{"formula": "La5Pb3S", "sg": "#193", "case": "neutral sulfur vacancy (V(S)), 36-atom supercell, referenced to the pure elements", "xc": "HSE06 hybrid DFT", "remark": "doubtful: it includes the strain energy of another functional's geometry", "defect formation energy [eV]": 4.73}
{"formula": "Fe2CoGe(110) surface", "sg": "#216", "case": "4.0 Å slab", "xc": "HSE06 hybrid DFT", "remark": "doubtful", "work function [eV]": 4.47}
{"formula": "Ga2AlP3", "sg": "Cc", "case": "neutral Al vacancy, 48-atom cell, from the pure elements", "xc": "WC", "remark": "doubtful: it includes the strain energy of another functional's geometry", "defect formation energy [eV]": 4.81}
{"formula": "MoSi3C4", "sg": "Cm", "case": "(010) surface, 4.6 Å film", "xc": "HSE06 hybrid DFT", "remark": "doubtful", "calculated band gap [eV]": 0.42}